DFT results

| crystal | space group | functional | remark | result |
|---|---|---|---|---|
| MoTaW₃ | I4mm | DFT-r2SCAN | - | ρph(300 K) in the ab plane 4.221 uOhm cm; c-axis resistivity due to electron-phonon scattering at 300 K 4.988 uOhm cm; e-ph coupling constant 0.149; mean free path le of conduction electrons at 300 K 30.43 nm |
| CoMgZr | Cmcm | PET-OMat-S (machine-learned potential) | - | polycrystalline shear modulus in the Voigt-Reuss-Hill approximation 20.87 GPa; VRH Young's modulus 56.94 GPa; polycrystalline Poisson's ratio ν (Hill average) 0.364; polycrystalline P-wave velocity 4.337 km s⁻¹; shear sound speed (polycrystalline) 2.003 km s⁻¹; Debye temperature from elastic wave velocities 253.7 K |
| NiPd3O4 | Fmmm | DFT-r2SCAN | - | near-Fermi-level density of states (DOS, window half-width ≈ 0.4 eV) 0.300 states/eV per atom; polycrystalline shear modulus in the Voigt-Reuss-Hill approximation 41.90 GPa; VRH Young's modulus 117.0 GPa; largest normal-mode wavenumber at the simulation cell's Brillouin-zone center 629.4 1/cm; PdO–NiO mixing energy (P42/mmc endmembers as reference) 13.33 meV per atom; polycrystalline Poisson's ratio ν (Hill average) 0.396 |
| La₄O | Pm3̄m | DFT-PBEsol | - | near-Fermi-level density of states (DOS, window half-width ≈ 0.4 eV) 1.082 states/eV per atom; polycrystalline shear modulus in the Voigt-Reuss-Hill approximation 31.20 GPa; VRH Young's modulus 78.38 GPa; elastic stiffness coefficient c11 85.91 GPa; elastic stiffness coefficient c12 37.37 GPa; elastic stiffness coefficient c44 36.91 GPa |
| In2GaAl3As6 | C222 | SOGGA11-X | - | calculated minimum direct band gap 3.188 eV |
| Hg₂Mg₃S₆Zn | Cm | DFT-PBEsol | - | shear sound speed (polycrystalline) 2.010 km s⁻¹; Debye temperature from elastic wave velocities 237.6 K; hole effective mass (harmonic mean over directions) 0.363 m0 |
| AlIn₃P₂Sb₂ | Pm | DFT-r2SCAN | - | heat of formation -0.32 eV/atom |
| CHf₄N₃ | Pmmm | DFT-r2SCAN | doubtful: two programs disagree under PBEsol | heat of formation -1.75 eV/atom |
| CaRu2P2 | I4/mmm | PET-OMat-S (machine-learned potential) | without LO-TO splitting | highest Γ-point phonon frequency 360 1/cm |
| PtRh2Zn | Cmmm | MACE-MPA-0 (machine-learned potential) | - | polycrystalline shear modulus in the Voigt-Reuss-Hill approximation 87.05 GPa; VRH Young's modulus 230.2 GPa; polycrystalline Poisson's ratio ν (Hill average) 0.322; polycrystalline P-wave velocity 4.984 km s⁻¹; shear sound speed (polycrystalline) 2.552 km s⁻¹; Debye temperature from elastic wave velocities 349.2 K |
| Heusler AlNi₂Ta | - | PBEsol+DMFT | - | maximum long-time d-shell magnetic moment in the paramagnetic phase 0.067 Bohr magnetons; largest equal-time local magnetic moment of any d shell 1.018 Bohr magnetons; mass enhancement m*/m 1.193 |
| Mo₃S₄Se₂ | Cm | r²SCAN+rVV10 | - | near-Fermi-level density of states (DOS, window half-width ≈ 0.2 eV) 0.390 states/eV per atom |